Simulation summary

Within DFT-PBEsol, cubic TiPt2In (space group Fm-3m, No. 225) is found to have a mean atomic volume of 16 Å³/atom. YNbO4 (space group I41/amd) (+4.5% shear strain between [100] and [001]) was studied in DFT-PBEsol, where its lowest ω_opt(Γ) (< 0 if imaginary) equals 81.29 cm⁻¹, its mean clamped-ion dielectric constant equals 4.085 and its direction-averaged n(0) equals 2.021. cubic Ba2SrSeO6 (space group Fm-3m, No. 225) was studied in DFT-HSE06, where its theoretical smallest direct gap equals 4.721 eV. Within DFT-HSE06, cubic VW (space group Fd-3m, No. 227) ((111) plane strained biaxially by -0.75%) is found to have a theoretical energy band gap of 0.0 eV. Within DFT-HSE06, rhombohedral CdHfO3 (space group R3c, No. 161) is found to have an E_form of -2.6 eV/atom. Within DFT (LDA), monoclinic Zr2TiSnS6Se2 (space group Cm, No. 8) is found to have a mean atomic volume of 21 Å³/atom. Within DFT (LDA), monoclinic MgCd2SeSTe (space group Cm, No. 8) ((001) plane strained biaxially by +3%) is found to have a theoretical energy band gap of 0.8 eV. orthorhombic Y4AsBi2Sb (space group Cmmm, No. 65) was studied in DFT (LDA), where its E_form equals -1.2 eV/atom. tetragonal ScAlN2 (space group P4/mmm, No. 123) (external pressure of 3 GPa) was studied in DFT-r2SCAN, where its lowest ω_opt(Γ) (< 0 if imaginary) equals 170.3 cm⁻¹. tetragonal CsNaMg2As2 (space group P4mm, No. 99) was studied in PET-OMat-S (machine-learned potential), where its E_form equals -0.6 eV/atom. Within DFT-HSE06, tetragonal SnSi7 (space group P-4m2, No. 115) is found to have a theoretical smallest direct gap of 0.928 eV. Within DFT (LDA), cubic Ca3NF3 (space group Pm-3m, No. 221) is found to have a theoretical smallest direct gap of 2.055 eV.